First-principles data

Fe3W intermetallic (Pm-3m); TM; net moment 0.51 μB per atom
Zr4WZn3 intermetallic (P4/mmm), (110)-oriented surface, 9.5 Å film; r2SCAN; work function 4.22 eV
tantalum tungsten molybdenum sulfide (Ta2WMo2S10) (Cm), 2D sheet, 2 layers; HSE06+D3(BJ); density of states within about 0.2 eV of the Fermi level 0.237 states/eV per atom
Pb3SeTe2 (Pmmn), (100)-oriented surface, 8.9 Å film; HSE03; ionization potential 4.91 eV